First-principles data

MgRu3Y2 [R-3m] by r²SCAN → crystal density 7.49 g cm⁻³, E_hull (compound itself excluded from the hull) 57 meV atom⁻¹, atomization energy per atom 5.03 eV per atom, total DOS at the Fermi energy 0.74 per eV per atom